Simulation summary

We ran WC on cubic ZnTiF6 in Fm-3m (at 4 GPa) and found that its computed lowest direct bandgap is 4.458 eV.
When orthorhombic YSc3AlN5 in Imm2 is calculated with GW (G₀W₀@HSE06), the computed lowest direct bandgap is 1.810 eV and the median of the optical transition energies is 6.518 eV.